[DFT (PBEsol)] Mn3Sn (P63/mmc): cell parameter a = 5.365 angstrom, c-axis length = 4.249 angstrom
[PBEsol+DMFT] rutile molybdenum(IV) oxide: long-time d-shell moment in the paramagnet (maximum over sites) = 0.118 Bohr magnetons, maximum short-time (τ = 0) d-shell moment = 1.640 Bohr magnetons, quasiparticle mass renormalization = 1.232
[HSEsol] double perovskite In2MnNiO6(010) surface, 5.3 Å thick: net spin moment = 0.50 μB per atom
[HSE06 hybrid DFT] monoclinic AsHf2Mg2Pt4Sb3 (C2, #5) (remark: doubtful: it includes the strain energy of another functional's geometry): energy of mixing ΔE_mix (reference states: MgHfPt2Sb2 and MgHfPt2As2, both in space group I-42d) = 12.11 meV/atom
[r2SCAN meta-GGA] MgGe2O5 (Pbam): electron band mass = 0.33 m_e
[r2SCAN meta-GGA] ZrCu3 (P63/mmc), (0001) surface, 10.4 Å film: average nearest-neighbor distance ⟨dNN⟩ = 2.574 angstrom, height difference between the highest and lowest nuclei in the film = 8.306 angstrom, minimum nearest-neighbour distance = 2.500 angstrom
[DFT (PBEsol)] InGaZnO4 (R3m), (11-20) surface, 6.6 Å film: ionization potential = 6.38 eV
[HSE12] Hf2As (P-62m), (10-10) surface, 12.5 Å film (remark: doubtful: it includes the strain energy of another functional's geometry): surface formation energy = 1.47 J/m^2
[HSE06 hybrid DFT] Cr3Si-type GeV3, Mg_Ge defect, 1 in every 8 substituted: substitution energy E_sub = 3.72 eV
[r2SCAN+D3(BJ)] monoclinic Nb2S5Se3W2 (Pm, #6), Sb_Se defect (site 1 of 3), 1 in every 6 substituted: substitution energy E_sub = 2.17 eV
[SevenNet-l3i5 (machine-learned potential)] tetragonal B2MgS4 (I4/m, #87), Va_Mg[0] defect, 56-atom simulation cell, with respect to the elemental phases: E_f = 1.47 eV
[r2SCAN meta-GGA] orthorhombic barium gold tin antimonide (Ba2Au4Sn3Sb) (C222, #21), Cs_Ba defect, 1 in every 6 substituted: N(E) within ~0.4 eV of EF = 0.449 states/eV per atom
[DFT (PBEsol)] tetragonal calcium silver bismuth antimonide (Ca2Ag8BiSb) (P-4m2, #115): N(E) within ~0.4 eV of EF = 0.338 states/eV per atom, energy of mixing ΔE_mix (reference states: CaAg4Bi and CaAg4Sb, both in space group F-43m) = -0.806 meV/atom
[rVV10] monoclinic manganese tin selenide (MnSnSe4) (C2/m, #12): formation energy = -0.34 eV per atom
[HISS+SOC] LaAu2GaSn (P4/nmm), (100) surface, 9.1 Å film (remark: doubtful: it includes the strain energy of another functional's geometry): surface formation energy = 1.11 J/m^2
[PET-MAD-S 1.6 (machine-learned potential)] Au3Mg2Cu2 (I4mm): average volume per atom = 16.1 Å³ per atom
[SevenNet-0 (machine-learned potential)] trigonal intermetallic Pd2In3 (P-3m1, #164), As_In defect (6-fold site), 1 in every 18 substituted: substitution energy E_sub = 0.58 eV
[PET-OMat-S (machine-learned potential)] Cu2SiSe4 (I-42m): C44 = 16.26 GPa, Poisson's ratio νH in the Hill approximation = 0.360, vL (polycrystal) = 3.226 km s⁻¹, polycrystalline transverse sound velocity = 1.510 km s⁻¹, θD from elastic constants = 178.7 K
[TPSS] monoclinic IrPSb(010) surface (P21/c, #14), 6.2 Å thick: ionization potential = 4.98 eV
[B3LYP] tetragonal Br4Cs2I2Pd (I4/mmm, #139), S_Br defect, 1 in every 16 substituted: calculated largest Eg near the Fermi energy = 1.501 eV, calculated occupied-unoccupied gap = 1.501 eV, net spin magnetic moment per cell = 1 Bohr magnetons, maximum local spin moment = 0.460 Bohr magnetons
[r2SCAN+rVV10] triclinic GeS4Se4SiSn2 (P-1, #2) (remark: doubtful: it includes the strain energy of another functional's geometry): formation energy = -0.40 eV per atom
[r2SCAN meta-GGA] TiTa4Mo5 (P4/mmm): N(E) within ~0.2 eV of EF = 0.895 states/eV per atom
[PBEsol+SOC] orthorhombic intermetallic NpPt (Cmcm, #63): N(E) within ~0.2 eV of EF = 2.763 states/eV per atom, maximum local spin moment = 3.213 Bohr magnetons, max. abs. orbital moment on a single atom = 3.223 Bohr magnetons
[mBEEF] tetragonal hafnium manganese arsenide (HfMn4As2) (P42/mnm, #136), (100) slab, 10.4 Å thick (remark: doubtful): work function φ = 4.60 eV
[r2SCAN meta-GGA] rhombohedral intermetallic FeCo2Ni2(0001) surface (R-3m, #166), 10.1 Å thick: surface formation energy = 2.58 J/m^2
[r2SCAN meta-GGA] intermetallic Ag8Cu, (001) slab, ~11 Å thick ({311} of the parent cubic lattice), outermost Ag replaced by Zn: work function φ = 4.28 eV
[HSE06 hybrid DFT] orthorhombic strontium magnesium zinc fluoride (SrMgZn2F8) (Cmmm, #65), (010) slab, 10.6 Å thick: average nearest-neighbor distance ⟨dNN⟩ = 2.018 angstrom, height difference between the highest and lowest nuclei in the film = 9.560 angstrom, minimum nearest-neighbour distance = 1.890 angstrom
[HSE06 hybrid DFT] MgNb2Rh3 (P4/mmm), (101) surface, 11.2 Å film (remark: doubtful: it includes the strain energy of another functional's geometry): surface formation energy = 2.04 J/m^2
[r2SCAN+rVV10] KMgCl3 (P4/mbm), neutral K vacancy, 40-atom cell, from the pure elements: E_f = 5.98 eV
[HSE06 hybrid DFT] tetragonal BiGa2P(110) surface (I-42d, #122), 10.4 Å thick: electron affinity (EA) = 3.83 eV
[DFT (PBEsol)] trigonal samarium oxysulfide(10-11) surface (P-3m1, #164), 5.9 Å thick: N(E) within ~0.2 eV of EF = 3.259 states/eV per atom, spin polarization P close to the Fermi level = 100 %, maximum local spin moment = 4.978 Bohr magnetons
[HSE06 hybrid DFT] orthorhombic Cd2SSe3Zn2 (Amm2, #38), Va_Zn[0] defect (next to 4 Se), calculated in a cell of 32 atoms: calculated largest Eg near the Fermi energy = 1.431 eV, calculated occupied-unoccupied gap = 0.000 eV, maximum local spin moment = 0.296 Bohr magnetons